[r2SCAN] La2SrS2F4 (space group No. 139), As_S center, 1-in-8 replacement: substitution energy = 3.4 eV
[PBEsol] AgAuYCa (space group No. 216): volume = 23 Å³/atom
[PBEsol] BaZnO2 (space group P3121): formation energy = -2.1 eV/atom
[rev-vdW-DF2] La8AsTe4S3 (space group No. 166): density of states within about 0.4 eV of the Fermi level = 0.427 states/eV per atom
[PET-OMat-S (machine-learned potential)] TlGeSbBr6 (space group No. 149): elastic constant C44 = 5.13 GPa, Poisson's ratio (Hill average) = 0.332, longitudinal speed of sound in a polycrystal = 2.123 km/s, transverse speed of sound in a polycrystal = 1.065 km/s, elastic Debye temperature = 105.7 K
[HSE06] La4GeAs2 (space group No. 122), Pb_Ge center, 1-in-4 replacement: density of states within about 0.4 eV of the Fermi level = 0.679 states/eV per atom
[PBEsol] Ga3RhLa4 (space group No. 25): density of states within about 0.4 eV of the Fermi level = 0.978 states/eV per atom
[HSE06] CuRh5Y6 (space group No. 65) (remark: doubtful: it includes the strain energy of another functional's geometry): formation energy = -0.9 eV/atom
[r2SCAN] VZrHf2N4 (space group No. 160), Sc_Hf center (site 2 of 2), 1-in-8 replacement: spin polarisation near the Fermi level = 22.94 %, largest spin moment on one atom = 1.714 μB
[rev-vdW-DF2] Ti3WRu2, (110) film, about 9 Å thick: calculated band gap = 0.0 eV
[HSE06] (100)-oriented Au6RhZr2 surface (space group No. 12), 12.0 Å thick film: density of states within about 0.2 eV of the Fermi level = 0.467 states/eV per atom
[PBEsol] Sn8Si7C (space group No. 8): lattice constant a = 7.195 Å, lattice constant b = 4.152 Å, lattice constant c = 27.46 Å
[r2SCAN] (001)-oriented Zr2Hf surface (space group No. 63), 5.1 Å thick film: mean distance to the nearest neighbour = 2.920 Å, distance between the film's outermost nuclei = 2.513 Å, shortest distance between two atoms = 2.897 Å
[PBE0] AuKRbP (space group No. 38), neutral K_Au center, 32 atoms/cell: calculated widest gap near the Fermi level = 1.978 eV, calculated gap between filled and empty levels = 1.978 eV
[HSE06+D3] In2TeSe (space group No. 164): calculated smallest direct gap = 0.968 eV, hole mass (harmonic mean over directions) = 0.232 m_e
[HSE06] Ga3NP2 (space group Imm2), (010) surface, 10.9 Å film: ionization energy = 5.7 eV
[vdW-DF3-opt1] CuIrZr (space group No. 63): density of states within about 0.2 eV of the Fermi level = 0.590 states/eV per atom
[v2-sregTM] Ti4Fe2Ir4Pd2Zn3Ga (space group Fmm2): calculated band gap = 0.0 eV
[HSE06] Sn8Ge7Si (space group P1), Al substituting for Sn (site 3 of 8), 1 in 16: density of states within about 0.4 eV of the Fermi level = 0.112 states/eV per atom
[PBEsol] FeW3S4 (space group No. 2): density of states within about 0.4 eV of the Fermi level = 0.496 states/eV per atom, spin polarisation near the Fermi level = -15.97 %, largest spin moment on one atom = 2.776 μB
[BEEF-vdW] RhSrGe3 (space group No. 107), neutral Ge_Rh center, 25-atom supercell, elemental reference states (remark: doubtful: it includes the strain energy of another functional's geometry): formation energy = 2.0 eV
[r2SCAN] (100)-oriented MgCaSb surface (space group No. 139), 6.6 Å thick film: mean distance to the nearest neighbour = 3.095 Å, distance between the film's outermost nuclei = 4.963 Å, shortest distance between two atoms = 3.005 Å
[MS1] Zr2HfS3Te3 (space group No. 1), P_S center (next to 2 Hf and 1 Zr), 1-in-12 replacement: density of states within about 0.4 eV of the Fermi level = 0.165 states/eV per atom
[r2SCAN] Au14MnGe (space group No. 38), neutral Mn_Au center (site 6 of 7), 32 atoms/cell: mean outward shift of the defect site's first shell of neighbours = -0.036 Å, largest shift of a host atom = 0.071 Å
[HSE03] ScLa4Mg3, (110)-oriented film, roughly 11 angstroms thick: work function = 2.9 eV
[optB88-vdW] (11-20)-oriented Mo2TaCN2 surface (space group No. 187), 8.7 Å thick film: density of states within about 0.2 eV of the Fermi level = 0.412 states/eV per atom
[r2SCAN+rVV10] (100)-oriented ZnCu2O3 surface (space group No. 59), 7.8 Å thick film: electron affinity = 4.6 eV
[TM] GaPd4La (space group No. 65) (remark: doubtful: it includes the strain energy of another functional's geometry): formation energy = -0.8 eV/atom
[r2SCAN] (10-11)-oriented Sn4PdIr2 surface (space group No. 166), 3.6 Å thick film: mean distance to the nearest neighbour = 2.597 Å, distance between the film's outermost nuclei = 2.229 Å, shortest distance between two atoms = 2.578 Å
[r2SCAN] (10-10)-oriented Zn2Ni2NbTi surface (space group No. 164), 14.7 Å thick film: mean distance to the nearest neighbour = 2.482 Å, distance between the film's outermost nuclei = 13.71 Å, shortest distance between two atoms = 2.364 Å
[r2SCAN+D3(BJ)] Sn4TiS9Se (space group No. 1), neutral V_S center (site 5 of 9), 30-atom supercell, elemental reference states: formation energy = 2.2 eV
[r2SCAN] TaNb2W5 (space group I4/mmm), neutral W vacancy (next to 4 Nb, 2 Ta and 2 W), 32-atom cell: density of states within about 0.4 eV of the Fermi level = 0.616 states/eV per atom